CrMnV in Cmmm, #65, m/n superlattice, m = 1, n = 1 by PET-OMat-S (machine-learned potential) => formation enthalpy -0.13 eV/atom
SnMg2GeO6 in C2/m, #12, m/n superlattice, m = 1, n = 1 by LDA => formation enthalpy -2.34 eV/atom
SnAg2AsS4 in P1, #1 by optB88-vdW (remark: doubtful: it includes the strain energy of another functional's geometry) => formation enthalpy -0.31 eV/atom
CrTi5 in P-62m, #189 by optB88-vdW (remark: doubtful: it includes the strain energy of another functional's geometry) => formation enthalpy 0.15 eV/atom
Au2SrBaSi2 in P-6m2, #187, m/n superlattice, m = 3, n = 3 by HSE06 (remark: doubtful: it includes the strain energy of another functional's geometry) => formation enthalpy -0.59 eV/atom
Ir2VTa in P4/mmm, #123, m/n superlattice, m = 2, n = 2 by r²SCAN => formation enthalpy -0.60 eV/atom
CuBSeS in P-4, #81, m/n superlattice, m = 2, n = 2 by rSCAN => formation enthalpy -0.31 eV/atom
Ir3Cr in Pm-3m, #221 by SCAN (remark: doubtful: it includes the strain energy of another functional's geometry) => formation enthalpy -0.30 eV/atom